Calculated properties

triclinic As3H5O10 (space group P-1, triclinic), free-standing 2D crystal, layer number N = 1
functional: rev-vdW-DF2
theoretical band gap Eg: 3.30 eV